First-principles data

compound; space group; functional; result
ordered ReSe₁.₅S₀.₅; P-1; HSE06 hybrid DFT; computed monolayer bandgap Eg 1.89 eV
Bi2O2IBr; P4mm; r²SCAN+rVV10; "computed monolayer bandgap Eg 1.89 eV; computed minimum direct band gap of the monolayer 2.45 eV; computed Eg (monolayer, with SOC) 1.50 eV"
In₂HfF₆ (indium hafnium fluoride); P-3m1; r²SCAN+rVV10; "computed monolayer bandgap Eg 4.36 eV; computed Eg (monolayer, with SOC) 4.34 eV"
PtS2; P21/c; HSE06 hybrid DFT; computed monolayer bandgap Eg 3.03 eV
C₄H₈ClCuOS; P2₁/c; HSE06 hybrid DFT; computed monolayer bandgap Eg 4.78 eV
GaSb₃Se₆; Cmc2₁; r²SCAN+rVV10; "computed monolayer bandgap Eg 1.38 eV; computed Eg (monolayer, with SOC) 1.34 eV"
Y2CI2; P-3m1; HSE06 hybrid DFT; computed monolayer bandgap Eg 1.22 eV
CeSe₂I₂; C2/m; HSE06 hybrid DFT; computed monolayer bandgap Eg 1.61 eV
C₂H₆CuISe; P2₁/c; HSE06 hybrid DFT; computed monolayer bandgap Eg 4.07 eV
Na₂MoCl₆ (sodium molybdenum chloride); R-3; HSE06 hybrid DFT; computed monolayer bandgap Eg 1.55 eV
Pu₃BrCl₇; P3m1; r²SCAN+rVV10; "computed monolayer bandgap Eg 0.00 eV; computed band gap of the insulating spin channel in the monolayer 5.78 eV"
Ag₂ZrBr₆ (silver zirconium bromide); R-3; HSE06 hybrid DFT; computed monolayer bandgap Eg 2.93 eV
As; R-3m; HSE06 hybrid DFT; computed monolayer bandgap Eg 2.23 eV
Si₂Te₂I; P-1; HSE06 hybrid DFT; computed monolayer bandgap Eg 2.09 eV
AuInS₂ (gold indium sulfide); Ibam; r²SCAN+rVV10; "computed monolayer bandgap Eg 2.99 eV; computed Eg (monolayer, with SOC) 2.78 eV"
C₁₄H₁₁CsO₄; C2/c; HSE06 hybrid DFT; computed monolayer bandgap Eg 4.76 eV